amorphous Al2O3 with a surface OH density of 7.2 nm⁻², C atom (in C2H4O; bonded to 3 H and C) of reacted MeCHO (bonded to the surface, from which H2O came loose), surface concentration Γ = 0.90 nm⁻² / PBEsol ΔSCF on r2SCAN+rVV10 geometries (remark: one small patch, and a learned potential made the glass; the surface is metastable, as it has a lower form; other products may be lower) / C 1s core-level binding energy (CLBE, from the surface's pre-adsorption vacuum level, aligned to one measured peak) 289.79 eV